DFT results

DFT (PBEsol) gives Ag2CuZn (P4mm) (remark: without LO-TO splitting) an ω_max(Γ) of 202 cm-1.